crystal & symmetry & method & remark & result \\
\hline
Ge$_{2}$Te$_{3}$I$_{4}$ & P$\bar{3}$m1, trigonal & r²SCAN+D4 & - & formation energy from the elements -0.17 eV/atom \\
thorium digermanide & Cmcm, orthorhombic & r2SCAN & - & formation energy from the elements -0.65 eV/atom \\
K$_{5}$Sb$_{4}$ & C2/m, monoclinic & r²SCAN+rVV10 & - & volume per atom 38.8 Å^3/atom \\
IrI₂Cl & P1̄ & r²SCAN+rVV10 & - & formation energy from the elements -0.38 eV/atom \\
RuCu$_{2}$Ga$_{3}$ & Cmmm, orthorhombic & phonons alone in PBEsol, at 300 K & - & electron MFP at 300 K 9.5 nm \\
CaSn$_{2}$ & Cmcm, orthorhombic & r2SCAN & - & D$_{calc}$ 5.55 g/cm^3; ΔE vs. competing phases 121 meV per atom; atomization energy per atom 3.30 eV/atom; DOS(E$_{F}$) 0.56 per eV per atom \\
potassium molybdate(VI) & Pnma, orthorhombic & r2SCAN & - & electronic contribution to the dielectric constant 2.55; lowest optic-mode frequency ω$_{opt}$,min -54 cm⁻¹; frequency of the highest optical mode at the Γ point (LO–TO splitting included) 931 cm⁻¹ \\
Sc(SCN)Cl$_{2}$ & P$\bar{1}$, triclinic & r²SCAN+D4 & without LO-TO splitting & highest phonon wavenumber at q = 0 (without LO–TO splitting) 2128 cm⁻¹ \\